Calculations on conduction electrons in AuAsS [Pca2$_1$] with r2SCAN+SOC (remark: The undoped crystal's own electrons and holes change the coefficient by 10 μV/K or more up to 10¹⁸ per cm³ at 600 K and up to 10¹⁹ at 900 K, and the second set's often at heavier doping and lower temperature too. Those values hang on the gap, and on giving electrons and holes the same relaxation time. r2SCAN usually makes a gap too narrow. HSE06 gives these bands a gap of 0.84 eV) yield a highest power factor over relaxation time (300 K) of 6.8 ×10¹⁰ W/(m K² s), a highest power factor over relaxation time (600 K) of 21 ×10¹⁰ W/(m K² s) and a highest power factor over relaxation time (900 K) of 37 ×10¹⁰ W/(m K² s).
Calculations on p-type transport in TiNbSbO$_6$ [P$\bar{1}$] with HSE06+SOC yield a highest power factor over relaxation time (300 K) of 8.0 ×10¹⁰ W/(m K² s), a highest power factor over relaxation time (600 K) of 16 ×10¹⁰ W/(m K² s) and a highest power factor over relaxation time (900 K) of 20 ×10¹⁰ W/(m K² s).
With HSE06+SOC, we obtain for conduction electrons in BaS$_3$ [P2$_1$2$_1$2] a highest power factor over relaxation time (300 K) of 4.6 ×10¹⁰ W/(m K² s), a highest power factor over relaxation time (600 K) of 13 ×10¹⁰ W/(m K² s) and a highest power factor over relaxation time (900 K) of 26 ×10¹⁰ W/(m K² s).
With HSE06+SOC, we obtain for p-type transport in Sr$_3$ScIrO$_6$ [R$\bar{3}$c] (remark: The holes are so heavy that they may hop rather than move in bands, which the calculation assumes) a highest power factor over relaxation time (300 K) of 8.9 ×10¹⁰ W/(m K² s), a highest power factor over relaxation time (600 K) of 7.2 ×10¹⁰ W/(m K² s) and a highest power factor over relaxation time (900 K) of 5.6 ×10¹⁰ W/(m K² s).
With r2SCAN+SOC, we obtain for p-type transport in Y$_4$Si$_2$O$_7$S$_3$ [I4$_1$/amd] (remark: The holes are so heavy that they may hop rather than move in bands, which the calculation assumes) a highest power factor over relaxation time (300 K) of 3.7 ×10¹⁰ W/(m K² s), a highest power factor over relaxation time (600 K) of 4.9 ×10¹⁰ W/(m K² s) and a highest power factor over relaxation time (900 K) of 6.0 ×10¹⁰ W/(m K² s).
With HSE06+SOC, we obtain for conduction electrons in AgMg$_2$F$_5$ [Cmcm] a highest power factor over relaxation time (300 K) of 3.2 ×10¹⁰ W/(m K² s), a highest power factor over relaxation time (600 K) of 9.1 ×10¹⁰ W/(m K² s) and a highest power factor over relaxation time (900 K) of 17 ×10¹⁰ W/(m K² s).
Calculations on conduction electrons in Sr$_2$Zn$_2$O$_2$SeS [P3m1] with HSE06+SOC yield a highest power factor over relaxation time (300 K) of 2.3 ×10¹⁰ W/(m K² s), a highest power factor over relaxation time (600 K) of 6.5 ×10¹⁰ W/(m K² s) and a highest power factor over relaxation time (900 K) of 11 ×10¹⁰ W/(m K² s).
With r2SCAN+SOC, we obtain for electrons in RuB2 [Pmmn] (remark: The undoped crystal's own electrons and holes change the coefficient by 10 μV/K or more up to 10²¹ per cm³ at 300 K, up to 10²¹ at 600 K and up to 10²¹ at 900 K, and the second set's often at heavier doping and lower temperature too. Those values hang on the overlap, and on giving electrons and holes the same relaxation time. r2SCAN can close a real gap. HSE06 gives these bands no gap) a highest power factor over relaxation time (300 K) of 0.077 ×10¹⁰ W/(m K² s), a highest power factor over relaxation time (600 K) of 0.34 ×10¹⁰ W/(m K² s) and a highest power factor over relaxation time (900 K) of 0.88 ×10¹⁰ W/(m K² s).